With r²SCAN, we obtain for an O atom (bonded to 1 In, 2 Ga and 1 Zn; 2.87 Å from the defect) at an O vacancy holding two H (charge +2; as one H on metal and a hydroxyl; the missing O was bonded to 1 In, 1 Ga and 2 Zn; nearest metals Ga at 1.8 Å, In at 2.1 Å, Zn at 2.4 Å, Zn at 2.5 Å and In at 3.5 Å) in a-InGaZnO4 (cooling rate 270 K/ps) (remark: such values missed their lab check; a learned potential made the glass) a ¹⁷O quadrupolar coupling constant C_Q of -1.73 MHz and a quadrupolar asymmetry parameter ηQ of 0.33.